First-principles data

When a tin-on-hafnium substitution in monoclinic HfO2 (total magnetic moment 0 μB for q = 0 and 1 μB for q = -1) is calculated with r2SCAN (remark: one charge is never the lowest (negative U); such values missed their lab check), the relaxation energy in charge state 0, from the equilibrium geometry of charge state -1 is 1.21 eV, the S (q = 0, from the q = -1 geometry) is 22, the effective phonon energy ħΩ in charge state 0, along the 0/-1 configuration coordinate is 50 meV and the effective phonon energy ħΩ in charge state -1, along the 0/-1 configuration coordinate is 40 meV.
We ran r2SCAN on Be on C's site in 4H-SiC in P63mc (on the quasi-cubic site of C, net spin 2 μB at charge +2 and 3 μB at charge +1, in a metastable form at charge +2) (remark: it has rearranged away from the named sites; one charge is never the lowest (negative U); such values missed their lab check) and found that its relaxation energy in charge state +2, from the equilibrium geometry of charge state +1 is 0.80 eV and its relaxation energy in charge state +1, from the equilibrium geometry of charge state +2 is 1.15 eV.
When a cadmium-on-silicon substitution in α-quartz SiO2 (net spin moment: 4 μB for charge +2, 3 μB for charge +1, metastable defect configuration for charge +1) is calculated with r2SCAN (remark: the same atoms are lower as another defect; the spin is unsure; one charge would lose its carrier to a band; from an extrapolated curve; such values missed their lab check), the relaxation energy in charge state +2, from the equilibrium geometry of charge state +1 is 0.57 eV and the S (q = +2, from the q = +1 geometry) is 15.
We ran r2SCAN on the divacancy in Si (total magnetic moment 1 μB for q = +1 and 0 μB for q = 0) (remark: may be a broken-symmetry spin state; such values missed their lab check) and found that its relaxation energy in charge state +1, from the equilibrium geometry of charge state 0 is 0.05 eV, its S (q = +1, from the q = 0 geometry) is 3.2, its effective phonon energy ħΩ in charge state +1, along the +1/0 configuration coordinate is 16 meV, its relaxation energy in charge state 0, from the equilibrium geometry of charge state +1 is 0.06 eV, its S (q = 0, from the q = +1 geometry) is 3.4 and its effective phonon energy ħΩ in charge state 0, along the +1/0 configuration coordinate is 17 meV.
We ran r2SCAN on a bismuth-on-silicon substitution in beta-Si3N4 (total magnetic moment 1 μB for q = -2 and 0 μB for q = -3) (remark: it has rearranged away from the named sites; such values missed their lab check) and found that its relaxation energy in charge state -2, from the equilibrium geometry of charge state -3 is 1.41 eV and its relaxation energy in charge state -3, from the equilibrium geometry of charge state -2 is 0.87 eV.
When a platinum-on-gallium substitution in InGaZnO4 in P2/m (ordered cations, spin moment of 1 μB in the +2 charge state and 0 μB in the +1 charge state) is calculated with HSE06 (remark: such values missed their lab check), the relaxation energy in charge state +2, from the equilibrium geometry of charge state +1 is 0.85 eV, the S (q = +2, from the q = +1 geometry) is 27, the effective phonon energy ħΩ in charge state +2, along the +2/+1 configuration coordinate is 25 meV, the relaxation energy in charge state +1, from the equilibrium geometry of charge state +2 is 1.00 eV, the S (q = +1, from the q = +2 geometry) is 31 and the effective phonon energy ħΩ in charge state +1, along the +2/+1 configuration coordinate is 27 meV.
We ran r2SCAN on a gallium antisite on the nitrogen site in GaN (net spin moment: 1 μB for charge +3, 2 μB for charge +2, metastable defect configuration for charge +2) (remark: one charge is never the lowest (negative U); a lower electronic state was found; such values missed their lab check) and found that its relaxation energy in charge state +3, from the equilibrium geometry of charge state +2 is 0.59 eV and its relaxation energy in charge state +2, from the equilibrium geometry of charge state +3 is 1.48 eV.